DFT results

r2SCAN+rVV10 run on AcNaTe2 (Fm-3m) finished: formation energy from the elements = -1.52 eV per atom